{"formula": "PtNiPb2O6", "sg": "R3", "case": "neutral Pb vacancy (site 1 of 2), 40-atom cell, from the pure elements", "xc": "r2SCAN-L", "remark": "not the ground state; doubtful: it includes the strain energy of another functional's geometry", "defect formation energy [eV]": 3.1}
{"formula": "CuMnTe2", "sg": "P-4m2, no. 115", "case": "neutral interstitial Cu, 32-atom cell, from the pure elements", "xc": "r2SCAN meta-GGA", "defect formation energy [eV]": -0.1}
{"formula": "BaAl2Sn2", "sg": "I4/mmm, no. 139", "case": "neutral missing Al atom, 25-atom cell, from the pure elements", "xc": "r2SCAN meta-GGA", "remark": "doubtful: it includes the strain energy of another functional's geometry", "defect formation energy [eV]": -0.2}
{"formula": "In5Al3P7As", "sg": "R3m, no. 160", "case": "neutral missing In atom (site 2 of 5), 64-atom cell, from the pure elements", "xc": "PET-OMat-S (machine-learned potential)", "defect formation energy [eV]": 4.0}
{"formula": "Y2AgAl8", "sg": "P4/mmm, no. 123", "case": "neutral Ag antisite on the Al site (site 3 of 3), 33-atom cell, from the pure elements", "xc": "GGA-PBEsol", "defect formation energy [eV]": -0.3}
{"formula": "NiAg2Cu4", "sg": "I4mm, no. 107", "case": "neutral missing Ni atom, 35-atom cell, from the pure elements", "xc": "GGA-PBEsol", "defect formation energy [eV]": 0.8}
{"formula": "LiH3NI", "sg": "P21, no. 4", "case": "neutral Ar interstitial, 48-atom cell, from the pure elements", "xc": "r2SCAN+D3(BJ)", "defect formation energy [eV]": 0.8}
{"formula": "La5Zn2Te", "sg": "I4/mcm, no. 140", "case": "neutral interstitial Te, 32-atom cell, from the pure elements", "xc": "GGA-PBEsol", "remark": "doubtful", "defect formation energy [eV]": -1.5}
{"formula": "Sr3NbAl2O9", "sg": "P-3m1, no. 164", "case": "neutral Nb antisite on the Al site, 45-atom cell, from the pure elements", "xc": "DFT-LDA", "remark": "doubtful: it includes the strain energy of another functional's geometry", "defect formation energy [eV]": -3.4}
{"formula": "Zr8C3N5", "sg": "Cm, no. 8", "case": "neutral missing C atom (site 3 of 3), 48-atom cell, from the pure elements", "xc": "GGA-PBEsol", "defect formation energy [eV]": 1.2}
{"formula": "IrCuAl2", "sg": "Cmme", "case": "neutral Cu-on-Al antisite (14-fold site), 32-atom cell, from the pure elements", "xc": "vdW-DF2", "defect formation energy [eV]": 1.1}
{"formula": "HfTi3Ga2", "sg": "Pmc21", "case": "neutral Ti interstitial, 24-atom cell, from the pure elements", "xc": "HSE06 hybrid DFT", "remark": "doubtful: it includes the strain energy of another functional's geometry", "defect formation energy [eV]": 2.5}
{"formula": "LiPdH", "sg": "P4/mmm, no. 123", "case": "neutral missing Li atom, 48-atom cell, from the pure elements", "xc": "r2SCAN meta-GGA", "defect formation energy [eV]": 0.9}
{"formula": "EuGaGe", "sg": "P63/mmc, no. 194", "case": "neutral missing Eu atom (site 1 of 2), 36-atom cell, from the pure elements", "xc": "MACE-MPA-0 (machine-learned potential)", "defect formation energy [eV]": 2.8}
{"formula": "MgPbSn4Se6", "sg": "P2/m, no. 10", "case": "neutral missing Se atom (site 4 of 4), 24-atom cell, from the pure elements", "xc": "r2SCAN meta-GGA", "defect formation energy [eV]": 2.1}
{"formula": "Ga2AlP3", "sg": "P-4m2, no. 115", "case": "neutral Al antisite on the Ga site (site 2 of 3), 48-atom cell, from the pure elements", "xc": "r2SCAN meta-GGA", "defect formation energy [eV]": -0.5}
{"formula": "HfZrAg", "sg": "P4/nmm", "case": "neutral Hf vacancy, 24-atom cell, from the pure elements", "xc": "r2SCAN meta-GGA", "defect formation energy [eV]": 2.8}
{"formula": "WMoRu5Co", "sg": "Amm2, no. 38", "case": "neutral W antisite on the Mo site, 32-atom cell, from the pure elements", "xc": "HSE06 hybrid DFT", "remark": "doubtful: it includes the strain energy of another functional's geometry", "defect formation energy [eV]": -0.1}
{"formula": "Y5RuIn4", "sg": "P4/mmm, no. 123", "case": "neutral missing Y atom (site 2 of 3), 40-atom cell, from the pure elements", "xc": "MACE-MPA-0 (machine-learned potential)", "defect formation energy [eV]": 1.7}
{"formula": "InGeS3", "case": "neutral In vacancy in a sheet, 30-atom cell, from the pure elements", "xc": "r2SCAN meta-GGA", "defect formation energy [eV]": 1.9}
{"formula": "TaNb3VN5", "sg": "Amm2", "case": "neutral Ta vacancy, 50-atom cell, from the pure elements", "xc": "r2SCAN meta-GGA", "defect formation energy [eV]": 3.4}
{"formula": "Ta3Sn", "sg": "P4/mmm", "case": "neutral Sn-on-Ta antisite (site 2 of 2), 32-atom cell, Ta-rich", "xc": "r2SCAN+SOC", "defect formation energy [eV]": 1.0}
{"formula": "BaSrAl4O8", "sg": "P-31m", "case": "neutral O vacancy (4-fold site), 42-atom cell, from the pure elements", "xc": "r2SCAN+D3(BJ)-ATM", "defect formation energy [eV]": 6.8}
{"formula": "Ba2SrInO", "sg": "P4/mmm, no. 123", "case": "neutral missing In atom, 40-atom cell, from the pure elements", "xc": "optB88-vdW", "remark": "doubtful", "defect formation energy [eV]": 2.0}
{"formula": "NaLiPo", "sg": "P4/nmm", "case": "neutral Na-on-Li antisite, 24-atom cell, from the pure elements", "xc": "r2SCAN meta-GGA", "defect formation energy [eV]": 0.4}
{"formula": "CaRh4P3", "sg": "P4/mmm, no. 123", "case": "neutral missing Rh atom, 32-atom cell, from the pure elements", "xc": "rev-vdW-DF2", "remark": "doubtful: it includes the strain energy of another functional's geometry", "defect formation energy [eV]": 1.6}
{"formula": "ZrNbW4", "sg": "F-43m", "case": "neutral Nb-on-W antisite, 24-atom cell, from the pure elements", "xc": "r2SCAN meta-GGA", "defect formation energy [eV]": 0.0}
{"formula": "Ba3Sc2BiO9", "sg": "P-3m1, no. 164", "case": "neutral Sc antisite on the Ba site (site 1 of 2), 30-atom cell, from the pure elements", "xc": "HSE06 hybrid DFT", "remark": "doubtful: it includes the strain energy of another functional's geometry", "defect formation energy [eV]": -2.8}
{"formula": "Ni6ZnGa8", "sg": "R-3, no. 148", "case": "neutral interstitial Ga, 30-atom cell, from the pure elements", "xc": "GGA-PBEsol", "defect formation energy [eV]": 0.5}
{"formula": "TaPt2SSe5", "sg": "Cm, no. 8", "case": "neutral missing Pt atom (next to 1 S and 5 Se), 36-atom cell, from the pure elements", "xc": "HSE06+D3(BJ)", "remark": "doubtful: it includes the strain energy of another functional's geometry", "defect formation energy [eV]": 1.4}
{"formula": "Ba2Au3Zn4Sn", "sg": "P-4m2", "case": "neutral Zn vacancy (site 3 of 3), 30-atom cell, from the pure elements", "xc": "BEEF-vdW", "remark": "doubtful: it includes the strain energy of another functional's geometry", "defect formation energy [eV]": 0.4}
{"formula": "Zr2Pt3S5Se5", "sg": "P3m1, no. 156", "case": "neutral missing Zr atom (next to 6 S), 45-atom cell, from the pure elements", "xc": "SOGGA", "remark": "doubtful: it includes the strain energy of another functional's geometry", "defect formation energy [eV]": 8.1}